gadolinium copper oxide Gd3CuO6 (P-1, #2), element: Cu; harmonic phonons (r2SCAN+U, with PBEsol's Born charges); one-dimensional root-mean-square displacement of copper at 0 K from r2SCAN+U: 0.0363 Å; one-dimensional root-mean-square displacement of copper at 298 K from r2SCAN+U: 0.065 Å; r2SCAN+U frequency of the softest mode among the zone-centre optic and cell-doubling phonons: 45 cm^-1